DFT results

Crystal & Space group & Method & Remark & Top optical phonon [cm-1] \\
\hline
MgTaGe & P4/nmm & DFT-PBEsol & without LO-TO splitting & 283 \\
WFe5Al4 & P4/mmm & DFT-PBEsol & without LO-TO splitting & 358 \\
Ba2Cu2HfS5 & C2/m & DFT-PBEsol & without LO-TO splitting & 342 \\
La6CSb2 & Fm-3m & DFT-PBEsol & without LO-TO splitting & 340 \\
Sr3NiAg & C2/m & MACE-MPA-0 (machine-learned potential) & without LO-TO splitting & 209 \\
Y2Sb & I4/mmm & DFT-PBEsol & without LO-TO splitting & 178 \\
TiRuPtAl & P4mm & PET-OMat-S (machine-learned potential) & without LO-TO splitting & 373 \\
Co2CuAl3 & P4/mmm & MACE-MPA-0 (machine-learned potential) & without LO-TO splitting & 350 \\
AcCuTeO6 & P312 & MACE-MPA-0 (machine-learned potential) & without LO-TO splitting & 646 \\
MnCo3 & I4/mmm & MACE-MPA-0 (machine-learned potential) & without LO-TO splitting & 212 \\
Mg2Zn3S4Se & Imm2 & MACE-MPA-0+D3(BJ) (machine-learned potential) & without LO-TO splitting & 395 \\
PtGe2 (platinum digermanide) & Fm-3m & MACE-MPA-0 (machine-learned potential) & without LO-TO splitting & 161 \\
CoCu2Al & R3m & EAM (force field) & without LO-TO splitting & 290 \\
AuIn3 & Pmmn & PET-OMat-S (machine-learned potential) & doubtful: it relaxed to a cell whose proportions differ from the given one's by over 8%; without LO-TO splitting & 155 \\
Fe3Si4 & C2/m & DFT-PBEsol & without LO-TO splitting & 441 \\
Zr6PtPd & I4/mmm & MACE-MPA-0 (machine-learned potential) & without LO-TO splitting & 177 \\